CrB-type niobium monoboride
functional: PBE
net moment: 0.0 μB per atom

ZrNi₄Al₈ (space group I4/mmm, #139)
functional: r2SCAN
net moment: 0.0 μB per atom

LiMgCl₃ (space group P2₁/m, #11)
functional: r2SCAN+rVV10
net moment: 0.0 μB per atom

Nb₅AlSn₃ (space group Cmcm, #63)
functional: r2SCAN
net moment: 0.0 μB per atom

AgCuBeI₄ (space group I-4, #82)
functional: r2SCAN
net moment: 0.0 μB per atom

ScNiAs (space group F-43m, #216)
functional: r2SCAN
net moment: 0.0 μB per atom

Rh₂GaSn₂ (space group P-3m1, #164)
functional: r2SCAN
net moment: 0.0 μB per atom

CsTaN₂ (space group I-42d, #122)
functional: r2SCAN+rVV10
net moment: 0.0 μB per atom